Computed values

Crystal; Space group; Case; Theory; Remark; Result
CrAu6In; P4/mmm, no. 123; neutral antisite Cr on the In sublattice, 32-atom supercell; OFR2; not the ground state; "density of states within about 0.4 eV of the Fermi energy 0.397 states/eV per atom; spin polarisation near the Fermi level 3.57 %; total magnetization of the cell 21.25 μ_B; largest on-site spin moment 3.865 μ_B"
La8Ge5Te; I-4, no. 82; -; revTPSS; -; density of states within about 0.4 eV of the Fermi energy 0.718 states/eV per atom
HfIn2; P4/mmm; Ge substituting for In, 1 in 16; r2SCAN; -; density of states within about 0.4 eV of the Fermi energy 0.628 states/eV per atom
ZrTa7C4; P3m1, no. 156; -; HSEsol; -; density of states within about 0.4 eV of the Fermi energy 0.238 states/eV per atom
LaRhAgGa2; Cmme; Li substituting for Ag, 1 in 6; r2SCAN; -; density of states within about 0.4 eV of the Fermi energy 0.506 states/eV per atom
CaMg6Y; P-6m2, no. 187; neutral vacant Mg site (site 2 of 2), 48-atom supercell; r2SCAN+SOC; -; density of states within about 0.4 eV of the Fermi energy 0.650 states/eV per atom
La2Ag2Al3; C2/m; Si substituting for Al (5-fold site), 1 in 12; LDA; -; density of states within about 0.4 eV of the Fermi energy 0.608 states/eV per atom
NbPtGe; Pnma, no. 62; -; r2SCAN; -; "density of states within about 0.4 eV of the Fermi energy 0.554 states/eV per atom; G_H 59.55 GPa; isotropic Young's modulus in the Voigt–Reuss–Hill (VRH) scheme 162.8 GPa; Poisson's ratio (Voigt–Reuss–Hill average) 0.367; polycrystalline longitudinal sound velocity 4.775 km/s; isotropic aggregate V_S 2.187 km/s"
Hf2TiSe2Te4; -; sheet; r2SCAN; doubtful; density of states within about 0.4 eV of the Fermi energy 0.231 states/eV per atom
TaW2SnS8; P3m1, no. 156; neutral vacant W site (site 1 of 2), 36-atom supercell; optB88-vdW; -; density of states within about 0.4 eV of the Fermi energy 0.259 states/eV per atom
α-tungsten diphosphide; -; vanadium-for-W substitution, 25% V-doped; rMS-RPBEl; -; density of states within about 0.4 eV of the Fermi energy 0.369 states/eV per atom
Cu3Al4; R-3m, no. 166; Sn-for-Al substitution (next to 6 Al and 6 Cu), 6.25% Sn-doped; optPBE-vdW; -; density of states within about 0.4 eV of the Fermi energy 0.316 states/eV per atom
Mo3Al2C; P4_132, no. 213; Pt-for-Al substitution, 12.5% Pt-doped; PBEsol; doubtful: the cells may differ in a second way, such as a distortion that only some of them made, so their differences needn't come from the stated change; density of states within about 0.4 eV of the Fermi energy 0.615 states/eV per atom
Ba2RuFeO6; Fm-3m, no. 225; S-for-O substitution, sublattice concentration 1/24; TM; not the ground state; "density of states within about 0.4 eV of the Fermi energy 0.407 states/eV per atom; spin polarisation near the Fermi level 33.96 %; largest on-site spin moment 3.760 μ_B"
Ti5Se4; I4/m; N substituting for Se, 1 in 12; MS-B86bl; -; density of states within about 0.4 eV of the Fermi energy 0.719 states/eV per atom
La2CrIr3P4; P-4m2; neutral La vacancy, 30-atom cell; mBEEF; not the ground state; "density of states within about 0.4 eV of the Fermi energy 0.409 states/eV per atom; spin polarisation near the Fermi level 3.84 %; largest on-site spin moment 3.194 μ_B"